Mg2GeSiN4 (P21) by DFT (PBE) => electron effective mass 0.31 m_e
Li₂Ni₅Ga₃ (Cmcm) by DFT (PBE) => magnetic moment per atom 0.0 μB/atom
WCrGe2Si2 (Amm2) by r2SCAN meta-GGA (remark: doubtful) => average DOS within approximately ±0.2 eV of the Fermi level 0.097 states/eV per atom
ordered ZrS₁.₅Se₀.₅ (P3m1) by PBE+D3(BJ) => volume per atom 22 Å³ per atom
FeSb₂S₄ (Pnma), under 3 GPa pressure by r2SCAN meta-GGA (remark: doubtful) => calculated minimum direct energy gap 0.941 eV
Zr₃Mo₃GaSn (R3), +1.5% [1-100] uniaxial strain by DFT (PBEsol) => volume per atom 18 Å³ per atom
CuInO₂ (P4mm) by DFT (PBE) => average DOS within approximately ±0.2 eV of the Fermi level 0.383 states/eV per atom
Ca₃Zr₂O₇ (I4/mmm) by SCAN (remark: doubtful: it includes the strain energy of another functional's geometry) => E_form -3.4 eV/atom
ordered Sn₀.₂₅Si₁.₇₅GeC (P3m1), +0.8% equibiaxial strain in (0001) by DFT (PBEsol) => lattice constant a 3.558 angstrom, c 23.62 angstrom, crystallographic density Dx 4.194 g/cm³, mean nearest-neighbor separation 2.071 angstrom, shortest Ge–neighbor distance in the first coordination shell 2.281 angstrom, maximum distance from Ge to its first-shell neighbors 2.386 angstrom
LaTaTe (P4/nmm), under 4 GPa pressure by MACE-MPA-0 (machine-learned potential) => volume per atom 28 Å³ per atom
KBiO₂ (R-3m) by r2SCAN meta-GGA => harmonic mean of the directional hole effective masses 2.373 m_e, G_VRH 40.70 GPa, Young's modulus (Voigt–Reuss–Hill average) 103.7 GPa, elastic stiffness constant C11 150.0 GPa, elastic stiffness constant C12 52.72 GPa
MgNiZn (Imma), under 9 GPa pressure by DFT (PBEsol) => lattice constant a 4.790 angstrom, unit-cell edge length b 4.944 angstrom, c 6.626 angstrom, crystallographic density Dx 6.280 g/cm³, mean nearest-neighbor separation 2.502 angstrom, shortest Ni–neighbor distance in the first coordination shell 2.389 angstrom
alpha-LiGaO2 (R-3m) by MS2 => calculated minimum direct energy gap 4.183 eV [experiment: LiGaO2 (orthorhombic, Pna21): band gap 5.6 eV]
Fe₂PtNi₅ (Pmmm), -3% equibiaxial strain in (001) by DFT (PBE) => magnetic moment per atom 1.2 μB/atom
AgCu₃O₂ (R-3m) by DFT (PBEsol) => bulk modulus 89 GPa
CaMgF4 (P4/mmm) by GLLB-SC => calculated band-gap energy 11.7 eV